Calculated properties

Cs3RbRu2O8 [P-3m1]
functional: r2SCAN meta-GGA
VB1–VB2 splitting in the spin channel of the VBM: 0.00 eV